Simulation summary

formula; symmetry; case; functional; remark; result
PtAl4Ge; P4/mmm, #123; -; r²SCAN+SOC; -; density of states within about 0.2 eV of the Fermi level 0.198 states/eV per atom
Co4NiCu; P3m1, #156; (11-20) surface plane, 7.4 Å thick; PBEsol; -; "density of states within about 0.2 eV of the Fermi level 1.115 states/eV per atom; spin polarisation near the Fermi level -74.20 %; largest spin moment on one atom 1.932 μB"
VMnRuCo; F-43m, #216; (110) surface plane, 6.2 Å thick; r²SCAN; doubtful; "density of states within about 0.2 eV of the Fermi level 0.804 states/eV per atom; spin polarisation near the Fermi level -28.73 %; largest spin moment on one atom 4.009 μB"
MgLaPt2Al2; P-3m1, #164; -; PBEsol; -; density of states within about 0.2 eV of the Fermi level 0.602 states/eV per atom
TaV5C4; -; film with its surfaces parallel to the (100) planes, ≈12-Å-thick layer, indices in the ordered crystal's lattice basis; MS0; -; density of states within about 0.2 eV of the Fermi level 0.733 states/eV per atom
Sc2MnGe2; P4/mbm, #127; (100) surface plane, 9.8 Å thick; HISS; not the ground state; "density of states within about 0.2 eV of the Fermi level 0.326 states/eV per atom; spin polarisation near the Fermi level 10.44 %; largest spin moment on one atom 4.528 μB"
LaPdGaAl; R3m, #160; (11-20) surface plane, 6.4 Å thick; BLYP; -; density of states within about 0.2 eV of the Fermi level 0.906 states/eV per atom
SrRhZn; P4/nmm, #129; (100) surface plane, 4.5 Å thick; PBEsol; doubtful; density of states within about 0.2 eV of the Fermi level 0.628 states/eV per atom
TiNb2Mo3; P4/mmm, #123; (110) surface plane, 6.7 Å thick; HSE03; doubtful; density of states within about 0.2 eV of the Fermi level 0.814 states/eV per atom
Ta5Nb6Pd; Immm, #71; (001) surface plane, 13.7 Å thick; PBEsol; -; density of states within about 0.2 eV of the Fermi level 1.074 states/eV per atom
Ti3TaIn2C2; P3m1, #156; (11-20) surface plane, 7.8 Å thick; vdW-DF3-opt1; -; density of states within about 0.2 eV of the Fermi level 0.733 states/eV per atom
TaGeTe4; Cmc21; sheet, 1 layer; MS-PBEl; doubtful; density of states within about 0.2 eV of the Fermi level 0.449 states/eV per atom
PdPtGe; P63mc, #186; (10-10) surface plane, 10.6 Å thick; PBEsol; -; density of states within about 0.2 eV of the Fermi level 0.489 states/eV per atom
MgZrZn2; Fm-3m, #225; (110) surface plane, 6.9 Å thick; r²SCAN; -; density of states within about 0.2 eV of the Fermi level 0.536 states/eV per atom
Sc4ZrAg5; P4/mmm, #123; (110) surface plane, 4.7 Å thick; HSE06; -; density of states within about 0.2 eV of the Fermi level 0.974 states/eV per atom
Nb4Rh; R-3m, #166; (11-20) surface plane, 9.1 Å thick; r²SCAN; -; density of states within about 0.2 eV of the Fermi level 0.995 states/eV per atom